First-principles data

We ran WC on tetragonal SrCuSBr (P4/nmm) (remark: doubtful: it includes the strain energy of another functional's geometry) and found that its heat of formation is -1.22 eV atom⁻¹.

We ran DFT (PBEsol) on orthorhombic Cu₂GeTe₃ (copper germanium telluride) (Imm2) and found that its heat of formation is -0.06 eV atom⁻¹. As measured, Cu2GeTe3 (phase not stated) has a formation enthalpy of -92 kJ/mol, or -0.159 eV/atom (298 K, EMF).

When orthorhombic Al₄N₂PSb (Amm2) is calculated with HSE06 hybrid DFT (remark: doubtful: it includes the strain energy of another functional's geometry), the heat of formation is -0.51 eV atom⁻¹.

We ran LAK on trigonal LiScPb₂O₆ (P-31m) (remark: doubtful: it includes the strain energy of another functional's geometry) and found that its heat of formation is -1.85 eV atom⁻¹.

We ran DFT (PBEsol) on cubic NbNi₄Co (F-43m) and found that its heat of formation is -0.15 eV atom⁻¹.

We ran r2SCAN meta-GGA on tetragonal BaLuTe₂H (P4/mmm) and found that its heat of formation is -1.45 eV atom⁻¹.

We ran DFT-LDA on tetragonal HfMoNb (P4/nmm) (remark: doubtful: it includes the strain energy of another functional's geometry) and found that its heat of formation is -0.04 eV atom⁻¹.

We ran DFT (PBEsol) on HfTiMoCo (P4mm) and found that its heat of formation is -0.23 eV atom⁻¹.

We ran DFT (PBEsol) on Mg4HfGeO8 (C2/m) and found that its heat of formation is -2.72 eV atom⁻¹.

When monoclinic Ba₃Ga₄Ge₂ (C2/m) is calculated with SevenNet-l3i5 (machine-learned potential), the heat of formation is -0.53 eV atom⁻¹.

When rock-salt ZnTe (Fm-3m) is calculated with PET-OMAD-S (machine-learned potential), the heat of formation is -0.17 eV atom⁻¹. Experiment gives ZnTe (zincblende (B3), F-43m) a formation enthalpy of -120 kJ/mol (298 K).

We ran DFT (PBEsol) on CuSn2 (Fm-3m) and found that its heat of formation is -0.01 eV atom⁻¹.

We ran HSE06 hybrid DFT on Ti6RuTeSe (P-6) and found that its heat of formation is -0.63 eV atom⁻¹.

When cubic Ti₃MnPt₁₂ (Im-3m) is calculated with DFT (PBEsol), the heat of formation is -0.77 eV atom⁻¹.

We ran SevenNet-l3i5 (machine-learned potential) on rhombohedral Au₃AgSn₄ (R3) and found that its heat of formation is -0.08 eV atom⁻¹.

When orthorhombic ordered Hf₀.₅Ti₀.₅WSi₂ (Pmmm) is calculated with DFT (PBEsol), the heat of formation is -0.25 eV atom⁻¹.